Compound, Space group, Case, Theory, Net spin moment of the cell [μB], Largest spin moment on one atom [μB]
ZnAl2S4, I-4, "Ge substituting for Al (site 1 of 2), 10% Ge", LDA, 1, 0.213